Calculated properties

HISS gives the (10-11) surface plane of Ba1 Ca2 Mg2 Sn2 (space group R-3m) (film 13.0 angstroms in thickness) a mean density of states in a window of roughly ±0.2 eV centred on EF of 0.388 states/eV per atom.
GGA-PBEsol gives a (110) film of CuGeP2 (about 8 Å thick (on the ordered crystal's own axes), with As for the outermost P) a mean density of states in a window of roughly ±0.2 eV centred on EF of 0.323 states/eV per atom.
HSE06 gives the (100) surface of Ni7Ge2Si (space group I4/mmm) (5.4 Å film) a mean density of states in a window of roughly ±0.2 eV centred on EF of 0.280 states/eV per atom.
HSE06 predicts that InBiS2 (space group C2/m) has a mean density of states in a window of roughly ±0.2 eV centred on EF of 0.128 states/eV per atom.
r2SCAN+D3(BJ) predicts that the (1 0 0) surface plane of F1 O4 Rb3 (space group I4/mmm) (film 10.1 angstroms in thickness) has a mean density of states in a window of roughly ±0.2 eV centred on EF of 1.565 states/eV per atom.
GGA-PBEsol predicts that the (10-10) surface plane of P1 Ru1 Ti1 (space group P-62m) (film 21.5 angstroms in thickness) has a mean density of states in a window of roughly ±0.2 eV centred on EF of 0.764 states/eV per atom.
HSE06 predicts that Au2 Cu1 Ta1 (space group P4mm) has a mean density of states in a window of roughly ±0.2 eV centred on EF of 0.528 states/eV per atom and an average electron speed at the Fermi level of 5.964 10⁵ m/s.
r²SCAN predicts that Au1 La1 Si1 Zn2 (space group Imm2) has a mean density of states in a window of roughly ±0.2 eV centred on EF of 0.337 states/eV per atom.
r²SCAN gives a (001)-cut slab of Al1 W1 (~11 Å thick, outermost Al replaced by Ga) (remark: doubtful) a mean density of states in a window of roughly ±0.2 eV centred on EF of 0.519 states/eV per atom.
r²SCAN gives the (1 1 0) surface plane of Ag1 Cu4 (space group I4/mmm) (film 7.5 angstroms in thickness) (remark: doubtful) a mean density of states in a window of roughly ±0.2 eV centred on EF of 0.330 states/eV per atom.
HSEsol gives a 2D form of Nb1 S8 Sn3 (space group P2/m) (1L) (remark: doubtful: the cells may differ in a second way, such as a distortion that only some of them made, so their differences needn't come from the stated change) a mean density of states in a window of roughly ±0.2 eV centred on EF of 0.129 states/eV per atom.
HSE06 predicts that the (001) surface of TaPt (space group Pmma) (5.0 Å film) has a mean density of states in a window of roughly ±0.2 eV centred on EF of 0.655 states/eV per atom.
HSE03 gives a (110) film of MgMnAu2 (about 9 Å thick, with Cd for the outermost Mg) a mean density of states in a window of roughly ±0.2 eV centred on EF of 0.351 states/eV per atom and a highest spin magnetic moment among all atomic sites of 4.566 Bohr magnetons.
OFR2 predicts that the (110) surface of Au4Ag4Sn (space group I4/mmm) (18.9 Å film) (remark: doubtful) has a mean density of states in a window of roughly ±0.2 eV centred on EF of 0.302 states/eV per atom.
r2SCAN+SOC gives the (11-20) surface plane of Au1 Cu1 Zr1 (space group P-6m2) (film 13.4 angstroms in thickness) a mean density of states in a window of roughly ±0.2 eV centred on EF of 0.807 states/eV per atom.
MS0 predicts that Ge1 Hf1 V1 (space group P4/nmm) has a mean density of states in a window of roughly ±0.2 eV centred on EF of 0.422 states/eV per atom.